Computed values

At the HSE06 band edges on the r²SCAN+rVV10 line-up level, a shorted capacitor of wurtzite ZnO (0001) between Hf-ended HfN(111) electrodes (8 cation planes thick, rock-salt HfN strained to fit the film, single domain) (remark: this method missed its lab check; an interface reacted; sensitive to the k-mesh; a band edge is near the Fermi level in r2SCAN+rVV10, so carriers may spill into the film) shows an electron barrier height for polarization directed away from the interface of 0.37 eV, an electron Schottky barrier height with polarization pointing toward the interface of 0.20 eV, a Φp (P pointing away from the interface) of 2.18 eV and a Schottky barrier for holes ΦBp (P toward the contact) of 2.35 eV.
According to r²SCAN+rVV10, a shorted capacitor of polar (Pca21) ZrO2 (111) between Co(0001) electrodes (6 cation planes thick, hcp Co strained to fit the film, abrupt single-domain model, polarization counted from cubic fluorite) (remark: the same calculation in HSE06 missed its lab check; an electrode reconstructed) has an electron barrier height for polarization directed away from the interface of 1.38 eV, an electron Schottky barrier height with polarization pointing toward the interface of 1.43 eV, a Φp (P pointing away from the interface) of 2.99 eV and a Schottky barrier for holes ΦBp (P toward the contact) of 2.94 eV.
According to LDA on r²SCAN+rVV10 geometries, a shorted capacitor of polar (Pca21) ZrO2 (001) between Zr-ended ZrB2(0001) electrodes (8 cation planes thick, AlB2-type ZrB2 strained to fit the film, abrupt single-domain model, polarization counted from cubic fluorite) (remark: the same calculation in HSE06 missed its lab check; the film became distorted at an interface) has an electron barrier height for polarization directed away from the interface of 0.72 eV, an electron Schottky barrier height with polarization pointing toward the interface of 0.30 eV, a Φp (P pointing away from the interface) of 3.06 eV and a Schottky barrier for holes ΦBp (P toward the contact) of 3.47 eV.
According to r²SCAN+rVV10, a shorted thin-film capacitor of wurtzite-structured Al0.86Sc0.14N(0001) with N-terminated VN(111) as top and bottom electrodes (film thickness 8 cation planes, less abundant cation ordered in zigzag chains, rock-salt-structured VN strained in-plane to match the film, atomically sharp interfaces, single-domain state) (remark: the same calculation in HSE06 missed its lab check; an electrode reconstructed) has an electron barrier height for polarization directed away from the interface of 2.75 eV, an electron Schottky barrier height with polarization pointing toward the interface of 2.93 eV, a Φp (P pointing away from the interface) of 1.15 eV and a Schottky barrier for holes ΦBp (P toward the contact) of 0.98 eV.